r2SCAN+D4 run on Ta4SeS (P4mm) finished: bulk elastic modulus = 83 GPa
r²SCAN run on calcium orthogermanate (Pbam, No. 55) finished: high-frequency dielectric constant ε_∞ (r2SCAN) = 3.70
RPBE run on palladium copper selenide (PdCu₂Se) (Cmcm, No. 63), (111)-oriented surface (remark: perhaps lowered by a distortion) finished: γ_surf = 0.1 J m-2
r²SCAN run on Sr2SnO4 (Cmce) finished: magnetic moment = 0.0 Bohr magnetons per atom